Computed values

* In3Sb2 (space group P-3m1): r2SCAN+SOC N(E) within ~0.2 eV of E_F 0.340 states/eV per atom
* Ge7S3SeTe3 (space group P1), neutral S self-interstitial, 70-atom supercell, referenced to the pure elements: PBEsol (remark: doubtful) energy of formation 0.8 eV
* W2N3 (space group P63/mmc): rVV10 N(E) within ~0.4 eV of E_F 0.405 states/eV per atom
* Al3Zn2 (space group P-3m1), neutral Zn-on-Al antisite defect (next to 6 Al and 6 Zn), 35 atoms/cell: MVS N(E) within ~0.4 eV of E_F 0.346 states/eV per atom